Computed values

crystal	case	theory	remark	(+4/+3) trap energy level above the β-Ga₂O₃ valence band (E_T − E_V) [eV]	(+3/+2) trap energy level above the β-Ga₂O₃ valence band (E_T − E_V) [eV]
W on Ga's site with added H near the interface of amorphous SiO2 on β-Ga2O3(-201)	2.6 Å into the β-Ga2O3 from interface 1	DFT (r2SCAN)	one site in one model; not checked against measurements	0.71	1.94